First-principles data

At the r2SCAN with HSE06 band edges level, the point defect Mg$_\text{i}$ in MgBe$_2$S$_3$ in Cc (remark: further charges may be stable) shows a N$_{unpaired}$ (q = +2) of 0.00, a N$_{unpaired}$ (q = +1) of 1 and a N$_{unpaired}$ (q = 0) of 0.00. At the r2SCAN level, the point defect V$_\text{O}^{0}$ in BaIn(BO$_3$)F$_2$ in P6$_3$/m (in the oxygen-rich limit) shows a ΔE$_f$ of 5.03 eV. According to r2SCAN, CaPdBN in P4/nmm has a shortest B–N distance of 1.36 Å, a shortest Pd–B distance of 2.27 Å and a shortest Ca–N distance of 2.38 Å. According to r2SCAN+rVV10, Mg$_3$Sb$_2$(01$\bar{1}$1) surface in P$\bar{3}$m1 (Sb-terminated, with Mg beneath) has an out-of-plane displacement of outer antimony atoms (positive away from the slab centre) of 0.17 Å. At the HSE06 level, Al$_4$Sb$_3$As(210) surface in P$\bar{4}$3m (Al-terminated, with SbAs beneath, from the bulk band edges) shows an ionisation energy of 5.11 eV. According to r2SCAN, Ag$_2$B$_2$Se$_3$S(210) surface in C2 (Se-terminated, with AgB$_2$Se beneath and, on the other side, S-terminated, with Ag beneath) has an average surface energy of 0.27 J/m², a lowest empty surface level below the bottom of the conduction band of 0.70 eV and a directionally averaged mean tensile surface stress f of 0.7 N/m. At the r2SCAN+rVV10 level, Ta3SeCl7 in P3m1 shows an interlayer distance in the bulk crystal of 6.28 Å and a distance of closest approach between atoms of different layers of 3.43 Å. According to r2SCAN+rVV10, CuAsS$_2$ in Pnma has a shortest As–S distance of 2.23 Å and a shortest Cu–S distance of 2.24 Å. According to r2SCAN, Zr$_3$O$_3$N$_2$(010) surface in Cm (Zr$_3$O$_3$N$_2$-terminated, with Zr$_3$O$_3$N$_2$ beneath) has a filled surface-state level above E$_v$ of 0.55 eV and an isotropic surface stress f (tensile positive) of 1.6 N/m. According to r2SCAN, GdTa$_3$O$_9$(001) surface in C2/m (Gd-terminated, with 2 O beneath) has a surface energy γ of 1.02 J/m². According to r2SCAN+U, the (010) surface of MgCo2(PO4)2 in P21/c (ending in CoO (out of CoO2) over PO, O (out of CoO2) and O) has a lowest empty surface level below the bottom of the conduction band of 2.11 eV and an isotropic surface stress f (tensile positive) of 0.0 N/m. At the r2SCAN with HSE06 band edges level, Al on Si's site in coesite (SiO2) in C2/c (site 8f at 0.22 0.41 0.46) (remark: further charges may be stable) shows a charge-state transition level (0/-) referenced to the VBM of 2.34 eV and a charge-state transition level (0/-) under the CBM of 5.37 eV. According to r2SCAN, the V$_\text{Hf}$-F$_\text{O}$ associate in o-HfO$_2$ in Pca2$_1$ (remark: F_O–v_Hf can rearrange into a lower defect) has an E(d = 3.26 Å) − E(nearest pair) for q = -3 (lowest found) of 1.07 eV, an E(d = 3.52 Å) − E(nearest pair) for q = -3 (lowest found) of 0.99 eV, an E(d = 4.02 Å) − E(nearest pair) for q = -3 (lowest found) of 1.06 eV, an E(d = 4.34 Å) − E(nearest pair) for q = -3 (lowest found) of 0.91 eV, an E(d = 4.46 Å) − E(nearest pair) for q = -3 (lowest found) of 0.93 eV and an E(d = 4.75 Å) − E(nearest pair) for q = -3 (lowest found) of 0.99 eV. At the r2SCAN level, Si in dilute solid solution in Ca$_4$Ni$_3$C$_5$ in C2/m (remark: it replaces C; with a chemical potential of -0.49 eV for the replaced atom) shows a solution energy referenced to the solute's elemental chemical potential of 0.34 eV. At the r2SCAN+rVV10 level, BaNiCu in P2$_1$/m shows an area-normalized exfoliation energy of 35.0 meV/Å², an exfoliation energy E$_{exf}$ of 110 meV per atom, a density of states D(E$_F$) of the free-standing layer of 0.79 per eV per atom, a single-layer work function Φ of 2.55 eV and a monolayer total magnetic moment of 0.70 μB per formula unit. According to r2SCAN, the (21-34) surface of Y3ScO6 in R-3 (ending in YO over YO and O, from the bulk band edges) has an ionisation energy of 5.54 eV.